Calculated properties

| formula | space group | functional | result |
|---|---|---|---|
| C32H22O2 | P-1 | r2SCAN+rVV10 | m* of holes at 2° from the normal to (100) 5.2 m_e; effective mass of holes at 24° to the b-axis 14 m_e |
| YAlWO6 | P-31c | r²SCAN | tungsten electric field gradient (Vzz) 10.7 ×10²¹ V/m²; ηQ(W) 0.00; oxygen electric field gradient (Vzz) -1.36 ×10²¹ V/m²; ηQ(O) 0.83; magnitude of the O quadrupole coupling constant 0.843 MHz; position of the highest-frequency peak in the oxygen NQR spectrum 0.229 MHz |
| Ba2HfS5Zn | Cmc21 | r2SCAN+rVV10 shifted to the HSE06 gap | refractive index at 589 nm for light polarized along a 2.65; b-axis refractive index at 589 nm 2.57; refractive index at 589 nm for light polarized along c 2.45 |
| barium tetrafluoridobromate(III) (BaBr2F8) | I-4 | r2SCAN shifted to the HSE06 gap | direct-transition absorption onset at α = 1 × 10⁴ cm⁻¹ 5.31 eV; calculated offset of the absorption onset above the band gap 0.08 eV; direct-transition absorption onset at α = 10 × 10⁴ cm⁻¹ 6.62 eV; coefficient of direct absorption for 589 nm light 0.00 per μm; limiting efficiency of a 0.5-micrometre-thick solar cell based on the direct absorption spectrum 0.0 % |
| ClMn3Na2O14P4Rb | C2/c | r2SCAN+U | 2p orbital population per O atom (occupied states) 5.1; O 2p-band center vs. VBM (occupied states) -3.99 eV; 3p orbital population per Cl atom (occupied states) 5.7; Cl 3p-band center vs. VBM (occupied states) -2.85 eV |
| Co2Ni7Pt2 | C2/m | r²SCAN | Ni–Ni nearest-neighbor distance 2.40 angstrom; NN Co–Ni separation 2.41 angstrom; NN Ni–Pt separation 2.51 angstrom |
| Sb2Se6Sn3 | P-3 | r2SCAN+rVV10 | antimony electric field gradient (Vzz) -18.2 ×10²¹ V/m²; ηQ(Sb) 0.00; magnitude of the Sb quadrupole coupling constant 238 MHz; position of the highest-frequency peak in the antimony NQR spectrum 71.5 MHz; selenium electric field gradient (Vzz) -20.3 ×10²¹ V/m²; ηQ(Se) 1 |
| C6H4CdNO5P | P21/c | r2SCAN+rVV10 | nitrogen electric field gradient (Vzz) -7.75 ×10²¹ V/m²; ηQ(N) 0.25; magnitude of the N quadrupole coupling constant 3.83 MHz; position of the highest-frequency peak in the nitrogen NQR spectrum 3.12 MHz; cadmium electric field gradient (Vzz) -5.91 ×10²¹ V/m²; ηQ(Cd) 0.44 |
| Sc4TeSe | P21/m | r²SCAN | 3d-projected local density of states at the Fermi level per eV per scandium atom 0.82; 5s-projected local density of states at the Fermi level per eV per tellurium atom 0.006; 5p-projected local density of states at the Fermi level per eV per tellurium atom 0.048; 4p-projected local density of states at the Fermi level per eV per selenium atom 0.041 |
| CoPa2ZrS5 | Cmc21 | r²SCAN | mean atomic volume 18.7 Å³ per atom |
| Ag2O5S2Sc2Sr3 | I4/mmm | r²SCAN | stiffness matrix element C11 177 GPa; stiffness matrix element C12 90.6 GPa; stiffness matrix element C13 57.4 GPa; stiffness matrix element C33 112 GPa; stiffness matrix element C44 45.3 GPa; stiffness matrix element C66 71.8 GPa |
| YPt3Sb | I4mm | r²SCAN | E_f -0.83 eV per atom |
| Ca3Zn2 | P42/mnm | r²SCAN | ε″ (interband, 0.5 eV) 98; ε″ (interband, 0.75 eV) 87; ε″ (interband, 1 eV) 37; ε″ (interband, 1.25 eV) 23; ε″ (interband, 1.5 eV) 16; ε″ (interband, 2 eV) 7.3 |
| Tl2Mn2TiS6 | C2/m | r²SCAN | magnetization M 0.73 μB/atom |
| S2Sn2Ta | P63/mmc | r2SCAN+rVV10 | hyperbolic bandwidth 0.41 eV; mean ε2 over 800–2500 nm (interband only, no Drude term) 35 |
| As2BaO8Ti | C2/m | r2SCAN shifted to the HSE06 gap | direct-transition absorption onset at α = 1 × 10⁴ cm⁻¹ 4.81 eV; calculated offset of the absorption onset above the band gap 0.46 eV; direct-transition absorption onset at α = 10 × 10⁴ cm⁻¹ 5.11 eV; coefficient of direct absorption for 589 nm light 0.00 per μm; limiting efficiency of a 0.5-micrometre-thick solar cell based on the direct absorption spectrum 0.0 % |
| BrCl2GaPb | P21/m | r2SCAN+rVV10 | distance to the convex hull 133 meV/atom; cohesive energy 3.06 eV per atom; density 4.38 g/cc; formation energy E_f calculated with spin–orbit coupling (SOC) -0.949 eV per atom |
| Zn7In6 | R-3m | r²SCAN | ε″ (interband, 0.5 eV) 232; ε″ (interband, 0.75 eV) 111; ε″ (interband, 1 eV) 67; ε″ (interband, 1.25 eV) 46; ε″ (interband, 1.5 eV) 42; ε″ (interband, 2 eV) 27 |
| CrB-type CoY | - | r²SCAN | 4d-projected local density of states at the Fermi level per eV per yttrium atom 0.23; 3d-projected local density of states at the Fermi level per eV per cobalt atom 0.17 |
| CuGaRh2 | Fm-3m | r²SCAN | bulk modulus B 216 GPa |
| Rh2Bi3 | R-3c | r²SCAN | E_f -0.14 eV per atom |
| CaGe2MgPd | I-4m2 | r²SCAN | average QTAIM atomic volume of Ca 14.2 Å3; average QTAIM atomic volume of Mg 6.0 Å3; average QTAIM atomic volume of Pd 24.7 Å3; average QTAIM atomic volume of Ge 26.4 Å3 |
| AuCaCoP | P4/nmm | r2SCAN with spin–orbit coupling | magnetic anisotropy constant K -0.22 MJ/m³; magneto-crystalline anisotropy energy E_MCA -0.10 meV per magnetic atom |
| Er5Sb3 | P63/mcm | r2SCAN+rVV10 | DOS at EF 0.67 per eV per atom |
| F9Hg2Rb3Zn | P-3m1 | HSE06 | calculated direct band gap 3.56 eV; calculated band-gap energy (incl. SOC) 3.08 eV; calculated min. direct gap (incl. SOC) 3.46 eV |
| Cu4Ga8Y | I4/mmm | r²SCAN | L* value 88; redness (a*) 0.00; b* coordinate in CIELAB colour space 0.00; CIELAB chroma C* 1 |
| Cs6S4Zn | P63mc | r2SCAN+rVV10 | electron mass m* in the basal (ab) plane 0.48 m_e; c-axis electron effective mass 0.57 m_e |
| CuGe4Pd3Sr2 | P-4m2 | r²SCAN | strontium electric field gradient (Vzz) 1.64 ×10²¹ V/m²; ηQ(Sr) 0.27; magnitude of the Sr quadrupole coupling constant 12.1 MHz; position of the highest-frequency peak in the strontium NQR spectrum 2.01 MHz; copper electric field gradient (Vzz) 1.03 ×10²¹ V/m²; ηQ(Cu) 0.00 |
| Ga2ScTi | P4/mmm | r²SCAN | E_f -0.55 eV per atom |
| FeMn3 | Immm | r²SCAN | ε″ (interband, 0.5 eV) 51; ε″ (interband, 0.75 eV) 44; ε″ (interband, 1 eV) 41; ε″ (interband, 1.25 eV) 39; ε″ (interband, 1.5 eV) 41; ε″ (interband, 2 eV) 34 |
| Li2SbAsS4 | Imma | r²SCAN | electron density-of-states effective mass 1.2 m_e; electron effective density of states (Nc) at 300 K 3.4e+19 per cm³; energy difference between the first and second conduction bands 0.10 eV; hole effective mass 1.0 m_e; hole density-of-states effective mass 2.9 m_e; effective density of states in the valence band at 300 K 1.2e+20 per cm³ |
| Al7La3Ni2 | R-3m | r²SCAN | ρλ along the worst axis 20.1 ×10⁻¹⁶ Ω m² |